Computed values

| formula | system | method | remark | initial-state Ga 2p core-level binding energy shift relative to the pristine crystal, averaged over 2 atoms at 3.8 Å from the defect center (higher value of 2 inequivalent site types at that distance) [eV] | P 2p binding-energy shift from the defect-free crystal in the initial-state approximation (average of 2 atoms 3.8 Å from the defect center) [eV] | P 2p binding-energy shift from the defect-free crystal in the initial-state approximation (average of 2 atoms 3.9 Å from the defect center) [eV] | P 2p binding-energy shift from the defect-free crystal in the initial-state approximation (average of 2 atoms 4.1 Å from the defect center) [eV] | P 2p binding energy shift relative to defect-free bulk in the initial-state approximation (single atom 4.7 Å from the defect centre) [eV] |
|---|---|---|---|---|---|---|---|---|
| GaP | O(P)-H(i) pair, in the q = +2 charge state | r2SCAN | such values missed their lab check, which had only other elements; one k-point can split like atoms by about 0.3 eV | 0.54 | 0.61 | 0.53 | 0.73 | 0.72 |